{"compound": "nitrogen dangling bond with three Ga neighbours plus an added F atom, near the interface of an Al2SiO5 on GaN(0001) stack", "system": "1.2 Å into the GaN from interface 2, the N face, (000-1), of GaN against Al2SiO5", "method": "HSE06", "remark": "one site in one model; shallow levels aren't counted; a lower structure may be missing; the passivant doesn't stay bonded at the defect; the defect moves or rebonds away from this site; the carrier is trapped on other atoms nearby; its depth differs with its charge", "stable charge state at the VBM of GaN [e]": 1, "stable charge state for the Fermi level at the GaN conduction band minimum [e]": -2}